DFT results

1. SrCaPd2O6 [Amm2, #38]: DD-PBE0 computed bandgap energy 1.88 eV
2. In4GaP3Sb2 [R3m], +0.8% biaxial strain in the (11-20) plane: DFT-PBEsol computed bandgap energy 0.00 eV
3. Ga2STe2 [Cc, #9]: DFT-r2SCAN static dielectric constant ε0 11.2
4. CdSnGeZnSe4 [Pm, #6]: DFT-PBEsol (remark: without LO-TO splitting) highest-frequency Γ mode without LO–TO splitting 230 1/cm